r2SCAN+rVV10 run on hydroxylated α-Al2O3(0001) with 15.3 bridging OH per nm², reaction O-Si(OEt)3* + H2O → O-Si(OH)(OEt)2* + EtOH (co-reactant's ligand exchange; following O-H* + Si(OEt)4 → O-Si(OEt)3* + EtOH; the grafted Si is bonded to one O of the surface), computational cell spanning 1.37 nm^2 (remark: so low a frequency is only rough) finished: imaginary wavenumber of the transition state (lower limit) = 138 cm⁻¹
r2SCAN+rVV10 run on a-Ta2O5 surface with OH coverage of 4.7 nm⁻², etch step *Ta + *OH + HF(g) + HF(g) → *Ta-F + HF(g) + H2O(g) (HF turning OH into H2O, with a second HF as the proton's relay), at a site with one Ta that starts bonded to O at 1.88, O at 1.89, O at 1.90, O at 1.91 and O at 2.05 Å, 1.27 nm² cell (remark: one patch of a glass that a learned potential made; the surface is metastable, as it has a lower form; so low a frequency is only rough) finished: lower bound for the imaginary wavenumber at the transition state = 58 cm⁻¹
r2SCAN+rVV10 run on (100) silicon with a 2×1 dimer reconstruction and every dimer atom singly Cl-terminated, etch step ClF3(g) → ClF (near the surface, with no covalent bond to it) + F (held as an anion, near the surface but with no covalent bond to it) + F (on the site's own Si), with the surface's Si-Si parted (the first reaction of ClF3 near the Si-Si dimer bond of (*Si)2(*SiCl)SiCl), lateral cell size: 1.18 nm² (remark: so low a frequency is only rough) finished: lower bound for the imaginary wavenumber at the transition state = 145 cm⁻¹
r2SCAN+rVV10 run on bare β-Si3N4(0001), reaction Ti(NMe2)3* → Ti(NMe2)2* + NMe2* (further dissociation; following Ti(NMe2)4 → Ti(NMe2)3* + NMe2*; the grafted Ti is bonded to three N of the surface), computational cell spanning 1.50 nm^2 (remark: the saddle may be that of another motion; so low a frequency is only rough) finished: imaginary wavenumber of the transition state (lower limit) = 129 cm⁻¹